First-principles data

Within HSE06-D3(BJ)//r2SCAN+rVV10 with a ωB97M-V cluster correction, the etch step Cl2(g) → Cl (on a further Si) + Cl (on a further Si), with the surface's Si-Si parted (the first reaction of Cl2 near the Si-Si back bond of (*Si)SiF3; once the site has reacted with 2 F2) on F-Si(100) surface (2×1, 1 F on each dimer atom) (simulation cell of 1.18 nm²) (remark: r2SCAN+rVV10 missed its lab check on barriers; a lower path may exist; another bond may react more easily) is found to have a forward barrier from the adsorbed state of 0.81 eV, a transition-state energy relative to the separated reactants of 0.60 eV, a back-reaction barrier of 4.38 eV and an overall activation energy (maximum energy increase from any state to any subsequent state) of 0.81 eV. the (20-25) twin in WC-type MoP was studied in r2SCAN (remark: not checked against measurements; a lower structure may exist; may depend on the cell's size), where its work of separation relative to the crystal's relaxed free surfaces equals 3.58 J m-2. Within RPBE//rev-vdW-DF2, NH adsorbed on the N/Ti-terminated TiN(100) surface (remark: the same calculation in rev-vdW-DF2 missed its lab check) is found to have an E_f (vs. NH3(g), H2(g)) of 0.78 eV. the surface reaction RuCl4* + AlCl3* ⟶ AlCl4* + RuCl3* on the Al-terminated RuAl(100) slab was studied in r2SCAN+rVV10//rev-vdW-DF2 (remark: this method puts whole depositions too far uphill; a bond is so stretched that an adsorbate may be little more than its pieces), where its ΔE_rxn (species adsorbed separately) equals -0.10 eV. Complex of one Zr atom on an Al site and one Al vacancy in zirconium trialuminide [I4/mmm] (Strukturbericht D0_23) was studied in RPBE (remark: not checked against measurements), where its binding energy (isolated defects minus complex) for Al vacancy and Zr on Al's site equals 0.12 eV. A Cl atom (in Cl4HMoO; bonded to Mo; one of 4 alike) of the adsorbed product of the step O-H* + MoOCl4 → O-MoCl4(OH)* on α-cristobalite SiO2(101) with 4.9 single silanols per nm² (coverage 0.61 per nm²) was studied in PBEsol ΔSCF on r2SCAN+rVV10 geometries (remark: not checked against measurements; the product may have lower forms), where its chemical shift ΔE_b of the chlorine 2p3/2 binding energy relative to chlorine bonded to molybdenum in MoOCl4 vapour equals -1.30 eV. Within r2SCAN, a Ga atom (bonded to 4 O; 2.76 Å from the defect) at an O vacancy holding one H (charge +1; as H on metal; the missing O was bonded to 3 Ga; nearest metals Ga at 1.8 Å, Ga at 2.2 Å, Ga at 2.3 Å, Ga at 2.8 Å and Ga at 3.4 Å) in amorphous In-Ga-O with In:Ga = 1:5 (remark: not checked against measurements; a learned potential made the glass; without the cell's charged background, about 0.2 eV higher per unit of positive charge; with the core hole its sign may differ) is found to have an initial-state chemical shift of the Ga 1s binding energy from its mean in the defect-free film of -0.13 eV and a change in the atom's initial-state Ga 1s binding energy on introducing the defect of 0.12 eV. Within r2SCAN+rVV10//rev-vdW-DF2, the surface reaction MoO2(NH2)Br(ads) → MoO2(NH2)(ads) + Br(ads) on the Mo/N-terminated (001) plane of β-Mo2N (remark: this method puts whole depositions too far uphill) is found to have a ΔE_rxn (species adsorbed separately) of 0.31 eV. the reaction Ni(CH3CH(CH3)NCHCHNC(CH3)CH3)(iPr-dad)* → Ni(iPr-dad)* + CH3CH(CH3)NCHCHNC(CH3)CH3* on Ni/Si-terminated NiSi(111) (iPr-dad: 1,4-diisopropyl-1,4-diazabutadiene) was studied in harmonic transition-state theory on r2SCAN+rVV10//rev-vdW-DF2 (remark: the same calculation in rev-vdW-DF2 missed its lab check on barriers; close to its periodic image, so may depend on the cell's size; the barrier may be far too high, as the path may not begin at the reactant's lowest pose; no saddle was found on the path), where its log10 of the rate constant of the forward reaction in s⁻¹ at 200 °C equals 3.6, its log10 of the rate constant of the forward reaction in s⁻¹ at 300 °C equals 4.9 and its log10 of the rate constant of the forward reaction in s⁻¹ at 400 °C equals 5.8. single vanadium adatom on suspended monolayer PtS2 (1T polytype) without defects was studied in r2SCAN+rVV10 (remark: this method missed its lab check), where its maximum binding energy over all sites, relative to the free atom (positive = bound) equals 4.72 eV, its penetration transition-state energy vs. free atom equals -2.79 eV, its energy relative to bulk V at its deepest site equals 0.19 eV and its formation energy of the pass-through transition state, referenced to bulk V equals 2.12 eV. Within B2GP-PLYP-D3(BJ)//ωB97X-D3(BJ), the gas-phase dissociation Pt(CO)3(PH3) → Pt(CO)2(PH3) + CO (remark: not checked against measurements) is found to have a 0 K bond dissociation energy of 0.83 eV. Within r2SCAN-D4/SMD//B3LYP-D4, the aqueous cleavage of the Si-O bond of Si(OH)3-OPO(OH)2 (a cluster model of phosphosilicate glass) by HF with H3O⁺ (3 more waters included explicitly, 1 mol dm⁻³ etchant with its components already associated, proceeds associatively) (remark: this method missed its lab check) is found to have a ΔG(separated reactants → reactant complex) at 25 °C of -4.6 kJ mol⁻¹, a Gibbs energy change at 25 °C on going from the separated reactants to transition state 1 (Si-F formation accompanied by 2 H transfers) of 25.2 kJ mol⁻¹, a relative Gibbs energy of intermediate 1 (adduct, 25 °C, separated reactants = 0) of -21.1 kJ mol⁻¹, a Gibbs free energy of the second transition state (H transfer) relative to the separated reactants at 25 °C of -12.1 kJ mol⁻¹, a relative Gibbs energy of the adduct INT2 (25 °C, separated reactants as zero) of -16.2 kJ mol⁻¹ and a ΔG(separated reactants → Si-O cleavage TS3) at 25 °C of -4.8 kJ mol⁻¹. Within ωB97M-V//ωB97X-D3(BJ), gaseous PtF5⁺ (triplet, cation of: platinum pentafluoride) is found to have a quintet-state electronic energy with respect to the triplet state of 0.49 eV. Within transition-state theory on r2SCAN+rVV10, dichlorobis(cyclopentadienyl)hafnium adsorbed on a full inhibitor layer of (dimethylamino)trimethylsilane (bound by SiMe3(NMe2) → SiC5H14N* + ½ H2; 1.9 per nm²), less one molecule per cell, on bare Ru(0001) (1.57 nm² cell, gas at 10 Pa) (remark: not checked against measurements; with estimated vibrations) is found to have a lg θ_eq for molecular adsorption at 250 °C, with no reactions considered of 0.0. RuO2(110) from a bare start, with 7.7 O per nm² substituted, each by 2 Cl (surface area of 1.18 nm² per cell) was studied in r2SCAN+rVV10 (remark: a rebuilt layer, which a real surface needn't reach; its electronic state is in doubt), where its Bader charge before modification (mean), lifted surface Ru bonded to 5 added Cl equals 1.97 e, its mean Bader charge after the modification, lifted surface Ru bonded to 5 Cl of the added atoms equals 1.52 e, its average length on the unmodified surface of the back bonds to O that stay intact, for surface Ru later lifted and bonded to 5 added Cl equals 1.953 Å and its Ru–O bond length following modification, averaged over the intact back bonds of raised surface Ru bonded to 5 added Cl equals 1.930 Å. the elementary step SiF3* → SiF2* + F* on the Si-terminated (011) surface of IrSi (axes b < a < c) was studied in RPBE//rev-vdW-DF2, where its E_a from the adsorbed reactant equals 0.26 eV. Within r2SCAN ΔSCF on r2SCAN+rVV10 geometries, a C atom (in C3H7Cl2Si; bonded to 2 H and 2 C) of reacted Si(nPr)Cl3 (split into C3H7Cl2Si (on O) and Cl (on Mo)) on p(2×1)-O/Mo(110) (0.5 ML, threefold hollow) (adsorbate coverage of 0.89 per nm²) (remark: its lab check passed, but had no case like this; other products may be lower) is found to have a C 1s binding energy (referenced to the Fermi level, calibrated to one measured line) of 284.63 eV. Within harmonic transition-state theory on RPBE//rev-vdW-DF2, the reaction Ru(CH3NC(CH3)NCH2)(Me-amd)* → Ru(Me-amd)* + CH3NC(CH3)NCH2* on Ru/Si-terminated CsCl-type RuSi(110) (Me-amd: N,N'-dimethylacetamidinate) (remark: no saddle, and the path may rise further) is found to have a log10 of the rate constant of the forward reaction in s⁻¹ at 200 °C of 3.1, a log10 of the rate constant of the forward reaction in s⁻¹ at 300 °C of 4.7, a log10 of the rate constant of the forward reaction in s⁻¹ at 400 °C of 5.8 and a log10 of the reverse reaction rate per site in s⁻¹ at unit coverages and 300 °C of 2.2. the gas-phase reaction Al(CH3)I2 → AlI + CH3I was studied in optB88-vdW//PBE0-D3(BJ) (remark: the same calculation in ωB97M-V missed its lab check on main-group barriers), where its enthalpy of activation at 298 K for a single step equals 330.1 kJ mol⁻¹. a freestanding corundum-type Al2O3 (α phase, R-3c) nanosheet with (10-10) faces and a thickness of 12 cation layers (indexed with a = 4.8 Å, b = 4.8 Å, c = 13.0 Å, O adatoms in a peroxo configuration, 2 per 62 Å² cell on each face) was studied in r2SCAN+rVV10 (remark: not checked against measurements), where its avg. bond length (cation layer no. 1 from the surface, top/bottom avg.) equals 1.804 Å, its avg. bond length (cation layer no. 2 from the surface, top/bottom avg.) equals 1.882 Å, its avg. bond length (cation layer no. 3 from the surface, top/bottom avg.) equals 1.893 Å, its avg. bond length (cation layer no. 4 from the surface, top/bottom avg.) equals 1.899 Å, its avg. bond length (cation layer no. 5 from the surface, top/bottom avg.) equals 1.899 Å and its avg. bond length (cation layer no. 6 from the surface, top/bottom avg.) equals 1.898 Å. Within r2SCAN+rVV10, a free-standing (201) slab of antipolar orthorhombic (Pbca) ZrO2 with 5 cation layers (indices based on a 10.1 × 5.3 × 5.1 Å unit cell, bare surfaces) (remark: not checked against measurements; it may have no barrier to the lower form; only metastable; the k-mesh can miss a band edge) is found to have an ionisation energy on the higher-vacuum-level side of 6.25 eV, an ionization energy of the surface with the lower vacuum level of 5.97 eV, an EA (higher-vacuum-level surface) of 2.57 eV, a χ (surface with lower E_vac) of 2.29 eV and a computed electronic band gap (counting any surface states) of 3.68 eV. gaseous HfBr(NMe2) (name: bromo(dimethylamido)hafnium) was studied in r2SCAN-D4//ωB97X-D3(BJ) (remark: not checked against measurements), where its VDE of the anion equals 0.87 eV. ReGa3 [P42/mnm] (r2SCAN structure) was studied in LAK, where its average carrier speed at the Fermi level equals 2.50 ×10⁵ m/s. Within r2SCAN+rVV10//rev-vdW-DF2, the conversion of Ta(CH3O)3N* + H* to Ta(CH3O)2N* + CH3OH* on the N termination of ε-TaN(10-11) (remark: this method puts whole depositions too far uphill) is found to have a ΔE_rxn (species adsorbed separately) of 1.09 eV. GaNiLu [Pnma] (DFT-r2SCAN optimised structure, b_0 < a_0 < c_0) was studied in PBEsol, where its ρ₀λ product along a (constant mean free path approximation) equals 12.3 ×10⁻¹⁶ Ω m², its b-axis ρ₀λ figure of merit in the constant-mean-free-path approximation equals 11.4 ×10⁻¹⁶ Ω m², its ρ₀λ product along c (constant mean free path approximation) equals 23.0 ×10⁻¹⁶ Ω m² and its ρλ (constant λ, from direction-averaged σ) equals 14.1 ×10⁻¹⁶ Ω m². NH2 on Se's site in free-standing monolayer 2H-WSe2 was studied in r2SCAN+rVV10 + SOC (remark: such values missed their lab check), where its donor level (+/0) above E_v equals 0.79 eV, its donor level (+/0) below E_c equals 0.63 eV, its (+1/0) transition level referenced to vacuum equals -4.30 eV, its acceptor level (0/−) above E_v equals 1.63 eV, its acceptor level (0/−) below E_c equals -0.22 eV and its (0/-1) transition level referenced to vacuum equals -3.46 eV. gaseous IrOCl (name: chlorooxoiridium) was studied in binary-encounter-Bethe (BEB) theory on Hartree-Fock orbitals with an ωB97M-V threshold (remark: not checked against measurements; Hartree-Fock's electronic state may differ from DFT's), where its total ionisation cross section σ_ion for 12 eV electrons equals 0.199 Å², its total ionisation cross section σ_ion for 15 eV electrons equals 0.843 Å², its total ionisation cross section σ_ion for 20 eV electrons equals 2.76 Å², its total ionisation cross section σ_ion for 30 eV electrons equals 5.59 Å², its total ionisation cross section σ_ion for 50 eV electrons equals 8.07 Å² and its total ionisation cross section σ_ion for 70 eV electrons equals 8.74 Å². Within rev-vdW-DF2, the reaction Ta(C2H5)Cl4* + H* → TaCl4* + C2H6* on Al-terminated Al3Ta(110) (remark: this method missed its lab check; a lower minimum lies just before the saddle) is found to have a barrier height from the separately adsorbed reactants of 0.25 eV. Within HSE06, a Ge vacancy close to the interface of a Si0.75Ge0.25 epilayer pseudomorphically strained to Si(001) (7.6 Å deep in Si0.75Ge0.25 from interface 1, site coordinated by 2 Ge and 2 Si) (remark: one site in one model) is found to have a net spin magnetic moment in charge state +1 of 1 μ_B, a shortest Si-Ge distance across the vacancy in charge state +1 of 3.02 Å and a maximum on-site spin moment from Hirshfeld partitioning, on Ge, charge state +1 of 0.38 μ_B. Within r2SCAN, an O atom (bonded to 1 In, 1 Ga and 1 Zn; 3.66 Å from the defect) at interstitial H (charge -1; as a hydroxyl; nearest metals Ga at 2.3 Å, In at 2.6 Å, Zn at 3.0 Å, Ga at 3.1 Å and In at 3.1 Å) in amorphous InGaZnO4 with a low mass density of 4.75 g cm⁻³ (remark: such values missed their lab check; a learned potential made the glass; metals trap two of the electrons, and in HSE06 such forms are almost never as stable as charge +1) is found to have a nuclear quadrupole coupling constant C_Q of ¹⁷O of 5.03 MHz and an EFG asymmetry parameter η of 0.50. An O atom (bonded to 2 In and 2 Ga; 3.39 Å from the defect) at interstitial H (charge +1; as a hydroxyl; nearest metals Ga at 2.4 Å, In at 2.5 Å, Ga at 2.5 Å, In at 2.5 Å and In at 2.6 Å) in amorphous In-Ga oxide (In:Ga = 3:1) was studied in LAK on r2SCAN geometries (remark: such values missed their lab check; a learned potential made the glass; the structure isn't a minimum in HSE06), where its nuclear quadrupole coupling constant C_Q of ¹⁷O equals 2.98 MHz. Within r2SCAN, Al occupying Ru sites at the coincidence-lattice interface of RuAl(110) against Ti-terminated TiN(111) (interface supercell with 13:21 surface cells, twist 11.3°, TiN strain components 1.7% and -1.2%, 1 antisite atom per 1.64 nm²) (remark: this method missed its lab check; an idealized interface, with no sites tried inside the TiN; the conductor would break within itself first) is found to have a work-of-separation change per antisite atom, Rice–Wang, RuAl fracture surface (embrittling if negative) of -1.02 eV and an antisite-induced change in the work of separation per area, RuAl fracture surface of -0.10 J m-2.